First-principles data

Task: estimate the vdW-DF-C09 result for Rh incorporated on the Ni sublattice (Rh_Ni) in PtNiCu2 (space group I4/mmm) (substituted fraction x = 1/8).
Answer: density of states within about 0.4 eV of the Fermi level 1.381 states/eV per atom, spin polarisation near the Fermi level -10.63 %, net spin moment of the cell 1.882 μB and largest spin moment on one atom 0.210 μB

Q: What does MGGAC give for Mo incorporated on the Sn sublattice (Mo_Sn) in 4H-SnS2 (substituted fraction x = 1/8)?
A: The net spin moment of the cell is 2.033 μB and the largest spin moment on one atom is 1.626 μB.

Task: estimate the r2SCAN meta-GGA result for Bi substituting for Hg (site 1 of 2) in Cd3Hg2Zn2S7 (space group Cm) (1 in 6).
Answer: substitution energy 1.16 eV

Q: What does r2SCAN meta-GGA give for Sr2ScO3F (space group P4/nmm)?
A: The formation energy is -3.57 eV/atom.

Q: What does MS1 give for a (100) film of PdAg3 (~12 Å thick ({0001} of the parent hexagonal lattice), outermost Ag replaced by Au)?
A: The work function is 5.09 eV.

Q: What does r2SCAN meta-GGA give for the NbMn4P2 (0 0 1) surface (space group P42/mnm) (7.2 Å thick film)?
A: The surface energy is 2.87 J/m2.

Q: What does DFT-LDA give for Zr3Pt2PdZn3 (space group P-62m)?
A: The density of states within about 0.2 eV of the Fermi level is 0.661 states/eV per atom.

Q: What does AM05 give for YPdAu4 (space group R3m)?
A: The density of states within about 0.4 eV of the Fermi level is 0.427 states/eV per atom.